PBEsol on HSE06 geometries run on theta-Al2O3 (C2/m), Mg on Al's site next to Mg on Al's site, charge +1, spin 3/2, on the Al site with 4 O at a mean 1.77 Å and the Al site with 6 O at a mean 1.93 Å, about C1 symmetry, nucleus: O with 1 Al at 1.88 Å and 2 Mg at 1.91 to 2.06 Å, with the most spin finished: ¹⁷O Fermi contact term = -7.03 MHz, axial component of the ¹⁷O hyperfine tensor, (A∥ − A_iso)/2 = -28.5 MHz, e²qQ/h for ¹⁷O = -9.68 MHz, site spin magnetisation (Voronoi-cell integration) = 0.607 electrons
PBEsol on HSE06 geometries run on HfO2 (Pca21), Ti on Hf's site next to interstitial O, charge +1, spin 1/2, about C1 symmetry, nucleus: O with 1 O at 1.31 Å, 1 Ti at 2.05 Å and 1 Hf at 2.25 Å, part of the defect, 1.31 Å from the atom with the most spin (remark: this charge is never the stable one; the electron may be partly the host's own) finished: ¹⁷O Fermi contact term = -14.6 MHz, axial component of the ¹⁷O hyperfine tensor, (A∥ − A_iso)/2 = -56.1 MHz, e²qQ/h for ¹⁷O = -13.1 MHz, site spin magnetisation (Voronoi-cell integration) = 0.325 electrons
DD-PBE0 on HSE06 geometries run on monoclinic zirconia (P2_1/c, No. 14), Sc dopant on a Zr site, charge +1, spin 1, about C1 symmetry, nucleus: O with 3 Zr at 2.05 to 2.22 Å, 4.08 Å from the atom with the most spin (remark: a lower, rearranged state exists) finished: ¹⁷O Fermi contact term = -8.76 MHz, axial component of the ¹⁷O hyperfine tensor, (A∥ − A_iso)/2 = -8.73 MHz, e²qQ/h for ¹⁷O = -2.10 MHz, site spin magnetisation (Voronoi-cell integration) = 0.103 electrons